InGaZnO₄ (amorphous, quench rate = 270 K/ps), O atom (bonded to 2 Ga and 1 Zn; to 2 Ga and 2 Zn without the defect; 3.69 Å from the defect) at interstitial H (charge +1; as a hydroxyl; nearest metals Ga at 2.5 Å, Zn at 2.5 Å, Ga at 2.7 Å, Ga at 3.4 Å and In at 3.4 Å)
functional: LAK on r²SCAN geometries
remark: such values missed their lab check; a learned potential made the glass
¹⁷O C_Q: -4.23 MHz